Calculated properties

| formula | case | theory | remark | quadrupole coupling C_Q of ¹¹⁵In [MHz] | field-gradient asymmetry η |
|---|---|---|---|---|---|
| a-InGaZnO4 model prepared by cooling at 270 K/ps | In atom (neighbours O at 2.16, 2.17, 2.19 and 2.28 Å; H at 1.76 Å; nearest metal Zn at 3.07 Å; 1.76 Å from the defect) at interstitial H (charge -1; as H on metal; nearest metals In at 1.8 Å, Zn at 2.1 Å, In at 2.8 Å, Ga at 3.1 Å and Zn at 3.3 Å) | LAK on r2SCAN geometries | such values missed their lab check, which had only other elements; a learned potential made the glass; usually not the lowest form at this charge; includes a lasting rearrangement of the glass | -348 | 0.68 |